Computed values

DFT-r2SCAN gives intermetallic Sr<sub>2</sub>Ga<sub>3</sub>Sn in Fmmm an average Bader charge of Sr of 1.38 e, an average Bader charge of Ga of -0.60 e and an average Bader charge of Sn of -0.96 e. DFT-r2SCAN predicts that intermetallic Sc<sub>2</sub>HfZn<sub>6</sub> in P6/mmm has an average Bader charge of Sc of 1.51 e, an average Bader charge of Hf of 1.35 e and an average Bader charge of Zn of -0.73 e. DFT-r2SCAN predicts that Li5Mg7 in C2/m has an average Bader charge of Li of 0.84 e and an average Bader charge of Mg of -0.60 e. DFT-r2SCAN gives SrAl<sub>2</sub>SiO<sub>3</sub>N<sub>2</sub> in P2<sub>1</sub>2<sub>1</sub>2<sub>1</sub> an average Bader charge of Sr of 1.64 e, an average Bader charge of Al of 2.53 e, an average Bader charge of Si of 3.22 e, an average Bader charge of O of -1.70 e and an average Bader charge of N of -2.42 e.